First-principles data

At the r2SCAN with semicore states level, a Ga atom (bonded to 5 O at 1.84 to 2.07 Å) in amorphous Ga2O3 (a-Ga2O3) (defect-free, quenched sample 3) (remark: such values missed their lab check; a learned potential made the glass) shows a ⁷¹Ga quadrupolar coupling constant C_Q of -21.8 MHz.

According to HSE06 on r2SCAN geometries, a Ga atom (bonded to 4 O at 1.81 to 1.86 Å) in reduced-density amorphous InGaZnO4 (ρ = 5.24 g cm⁻³) (defect-free, quenched sample 7) (remark: such values missed their lab check; a learned potential made the glass) has a ⁷¹Ga quadrupolar coupling constant C_Q of 11.9 MHz.

According to LAK on r2SCAN geometries, a Ga atom (bonded to 4 O; 3.32 Å from the defect) at an O vacancy (charge 0; the missing O was bonded to 2 Ga and 2 Zn; nearest metals Ga at 1.5 Å, Ga at 1.7 Å, Zn at 2.5 Å, Zn at 2.6 Å and Ga at 3.3 Å) in amorphous Ga-Zn oxide (Ga:Zn = 5:1) (remark: such values missed their lab check; a learned potential made the glass) has a ⁷¹Ga quadrupolar coupling constant C_Q of 19.5 MHz.

According to r2SCAN, a Ga atom (bonded to 4 O; 3.83 Å from the defect) at an O vacancy holding one H (charge -1; as H on metal; the missing O was bonded to 4 Zn; nearest metals Zn at 1.5 Å, Zn at 1.7 Å, In at 2.1 Å, Zn at 2.7 Å and Zn at 3.3 Å) in amorphous In-Ga-Zn-O (In:Ga:Zn = 1:1:4) (remark: such values missed their lab check; a learned potential made the glass; it may ionize in a larger cell; metals trap two of the electrons, and in HSE06 such forms are almost never as stable as charge +1) has a ⁷¹Ga quadrupolar coupling constant C_Q of -14.3 MHz and an asymmetry ηQ of the quadrupole coupling tensor of 0.77.

At the LAK on r2SCAN geometries level, a Ga atom (bonded to 4 O; to 5 O without the defect; 3.73 Å from the defect) at interstitial H (charge -1; as H on metal; nearest metals Ga at 1.6 Å, Ga at 2.4 Å, Zn at 2.5 Å, Zn at 3.0 Å and In at 3.5 Å) in amorphous In-Ga-Zn-O (In:Ga:Zn = 2:2:1) (remark: such values missed their lab check; a learned potential made the glass; usually not the lowest form at this charge; includes a lasting rearrangement of the glass; the sign means little, as η is near 1) shows a ⁷¹Ga quadrupolar coupling constant C_Q of -14.3 MHz.

At the HSE06 on r2SCAN geometries level, a Ga atom (bonded to 4 O at 1.80 to 1.86 Å) in amorphous In-Ga-Zn oxide (In:Ga:Zn = 1:3:2) (defect-free, quenched sample 5) (remark: such values missed their lab check; a learned potential made the glass) shows a ⁷¹Ga quadrupolar coupling constant C_Q of -14.1 MHz.

At the LAK on r2SCAN geometries level, a Ga atom (bonded to 4 O at 1.83 to 1.95 Å) in amorphous Ga-Zn mixed oxide with a molar Ga-to-Zn ratio of 1:1 (defect-free, quenched sample 1) (remark: such values missed their lab check; a learned potential made the glass) shows a ⁷¹Ga quadrupolar coupling constant C_Q of -18.3 MHz.

At the r2SCAN level, a Ga atom (bonded to 5 O; 2.60 Å from the defect) at interstitial H (charge -1; as a hydroxyl; nearest metals In at 2.6 Å, Ga at 2.6 Å, In at 2.6 Å, Ga at 2.9 Å and Ga at 3.3 Å) in amorphous In-Ga-Zn-O (In:Ga:Zn = 1:2:1) (remark: such values missed their lab check; a learned potential made the glass; metals trap two of the electrons, and in HSE06 such forms are almost never as stable as charge +1; includes a lasting rearrangement of the glass) shows a ⁷¹Ga quadrupolar coupling constant C_Q of -12.0 MHz and an asymmetry ηQ of the quadrupole coupling tensor of 0.27.

At the LAK on r2SCAN geometries level, a Ga atom (neighbours O at 1.77, 1.83, 1.87 and 1.91 Å; nearest metal In at 2.65 Å; 2.71 Å from the defect) at an O vacancy (charge +2; the missing O was bonded to 2 In and 2 Ga; nearest metals Ga at 2.2 Å, In at 2.6 Å, In at 2.7 Å, Ga at 2.7 Å and Ga at 3.4 Å) in amorphous In-Ga mixed oxide with a molar In-to-Ga ratio of 2:1 (remark: such values missed their lab check; a learned potential made the glass) shows a ⁷¹Ga quadrupolar coupling constant C_Q of -26.8 MHz and an asymmetry ηQ of the quadrupole coupling tensor of 0.47.

According to HSE06 on r2SCAN geometries, a Ga atom (neighbours O at 1.82, 1.84, 1.85 and 1.89 Å; nearest metal Zn at 2.85 Å; 2.38 Å from the defect) at interstitial H (charge +1; as a hydroxyl; nearest metals Ga at 2.4 Å, Zn at 2.4 Å, Ga at 2.6 Å, In at 2.9 Å and Ga at 3.1 Å) in amorphous In-Ga-Zn-O (In:Ga:Zn = 1:3:6) (remark: such values missed their lab check; a learned potential made the glass) has a ⁷¹Ga quadrupolar coupling constant C_Q of 16.8 MHz and an asymmetry ηQ of the quadrupole coupling tensor of 0.63.

According to HSE06 on r2SCAN geometries, a Ga atom (bonded to 4 O; 3.74 Å from the defect) at an O vacancy (charge 0; the missing O was bonded to 2 In and 2 Zn; nearest metals Zn at 1.6 Å, Zn at 1.9 Å, In at 2.1 Å, In at 2.5 Å and Ga at 3.4 Å) in amorphous In-Ga-Zn-O (In:Ga:Zn = 2:1:1) (remark: such values missed their lab check; a learned potential made the glass) has a ⁷¹Ga quadrupolar coupling constant C_Q of 19.4 MHz.

At the r2SCAN level, a Ga atom (bonded to 5 O at 1.88 to 2.11 Å) in amorphous In-Ga-Zn-O (In:Ga:Zn = 4:1:1) (defect-free, quenched sample 3) (remark: such values missed their lab check; a learned potential made the glass; the sign means little, as η is near 1) shows a ⁷¹Ga quadrupolar coupling constant C_Q of -6.3 MHz and an asymmetry ηQ of the quadrupole coupling tensor of 0.93.